First-principles data

Calculations on rhombohedral KNbO3 (R3m) (+0.5% uniaxial strain along [11-20]) with PBE (remark: doubtful) yield a mh* (harmonic average over directions) of 1.649 m0. Calculations on NaI (sodium iodide) (Fm-3m) (-1% biaxial strain in the (111) plane) with TPSS yield a mh* (harmonic average over directions) of 0.798 m0, an E_strained − E_unstrained of 0.868 meV atom⁻¹ and a half-trace of the in-plane stress tensor (compression negative) of -0.301 GPa. Calculations on BaSr2Sn3O9 (barium strontium tin oxide) (P4/mmm) (+3% biaxial strain in the (001) plane) with r²SCAN (remark: doubtful) yield a mh* (harmonic average over directions) of 1.155 m0. With PBEsol, we obtain for Zr3GeO8 (P-43m) (remark: doubtful) a mh* (harmonic average over directions) of 2.728 m0. Calculations on hexagonal La2O3 (+3% biaxial strain in the (0001) plane, other dimensions held) with PBEsol yield a mh* (harmonic average over directions) of 1.771 m0, an E_strained − E_unstrained of 27.60 meV atom⁻¹ and a half-trace of the in-plane stress tensor (compression negative) of 8.850 GPa. Calculations on Ta3VO10 (tantalum vanadium oxide) (Pm) with WC yield a mh* (harmonic average over directions) of 2.281 m0. With PBEsol, we obtain for HfSiC2 (R3m) (remark: doubtful) a mh* (harmonic average over directions) of 1.122 m0. With PBE, we obtain for Ti2N2O (Cmc21) (+1% uniaxial strain along [100]) (remark: doubtful) a mh* (harmonic average over directions) of 1.942 m0. With PBE+D3, we obtain for AlB5N6 (P-62m) (-4.5% uniaxial strain along [1-100], other dimensions held) a mh* (harmonic average over directions) of 1.103 m0. With PBEsol, we obtain for Sr2TiSnO6 (strontium titanium tin oxide) (Fm-3m) (+1% uniaxial strain along [110]) (remark: doubtful) a mh* (harmonic average over directions) of 1.095 m0. When unstrained CdS (wurtzite, zincblende) is measured, the hole mass is 0.8 m_e (300 K). With PBE, we obtain for CdS (cadmium sulfide) (P63mc) (+1% biaxial strain in the (10-10) plane) a mh* (harmonic average over directions) of 0.318 m0, an E_strained − E_unstrained of 1.020 meV atom⁻¹ and a half-trace of the in-plane stress tensor (compression negative) of 0.775 GPa. Calculations on InAl3S6 (Cm) with LDA (remark: doubtful) yield a mh* (harmonic average over directions) of 1.049 m0. With PBEsol, we obtain for SiO2 (P6322) (+2.4% biaxial strain in the (0001) plane, other dimensions held) (remark: doubtful) a mh* (harmonic average over directions) of 1.656 m0. Calculations on ordered NaCaAs0.5Sb0.5 (P4mm) with PBE (remark: doubtful) yield a mh* (harmonic average over directions) of 1.680 m0. Calculations on CdZn5S6 (cadmium zinc sulfide) (P3m1) (+1% biaxial strain in the (0001) plane) with PBEsol+D3 yield a mh* (harmonic average over directions) of 0.547 m0. With PBE+D3(BJ), we obtain for ordered Ga1.5Al0.5O3 (Cm) (+1.6% biaxial strain in the (001) plane) (remark: doubtful) a mh* (harmonic average over directions) of 5.241 m0.